DFT results

Q: What does r²SCAN give for NpIr3B2 (space group P6/mmm)?
A: The nearest neighbours (Ir–B) is 2.21 Å and the nearest neighbours (Np–Np) is 3.04 Å.

Q: What does r²SCAN give for In3Zr2Hf3 (space group Pmmm, No. 47)?
A: The mean Bader basin volume (Hf) is 20.2 Å³, the mean Bader basin volume (Zr) is 18.5 Å³ and the mean Bader basin volume (In) is 25.7 Å³.

Q: What does r²SCAN give for Zr2InSb3 (space group P-4m2)?
A: The unscreened plasma energy of free electrons is 3.72 eV, the least unscreened plasma energy over polarisations is 1.88 eV, the lowest plasmon is 16.02 eV, the sunlight absorbed by an opaque piece is 50 %, the daylight through a 10 nm film is 24 % and the width of hyperbolic range is 0.00 eV.

Task: estimate the r²SCAN result for Ca3B2N4 (space group Cmce).
Answer: hole mass (along b) 1.3 m_e, hole mass (along a) 1.3 m_e and hole mass (along c) 1.4 m_e